Simulation summary

Calculations on EtOH adsorbed on β-Si3N4(10-10) with 4.5 NH2 and 4.5 NH per nm² (non-dissociative adsorption, θ = 0.76 nm⁻²) with r²SCAN+rVV10 yield a shortest O-H···N hydrogen bond length, from adsorbate H to acceptor N of 1.84 Å and a largest O-H bond length change upon adsorption of 0.027 Å.
Calculations on SiH2(NHtBu)2 adsorbed on Si(100)-(2×1), with one NH2 and one H on each dimer, and every NH2 on the same side of the row (coverage 0.42 per nm², intact) with r²SCAN+rVV10 yield a shortest N-H···N hydrogen bond length, from the adsorbate's H to the acceptor of 2.09 Å and a largest N-H bond length change upon adsorption of 0.010 Å.
Calculations on hexafluoroacetylacetone (enol) adsorbed on Ge(100)-(2×1), with one OH and one H on each dimer, and every OH on the same side of the row (non-dissociative adsorption, θ = 0.78 nm⁻²) with r²SCAN+rVV10 (remark: at best metastable, as a reacted form is lower in r2SCAN+rVV10) yield a shortest donor-H-to-acceptor distance in O-H···O hydrogen bonds from the surface of 1.86 Å and a largest C-F bond length change upon adsorption of 0.014 Å.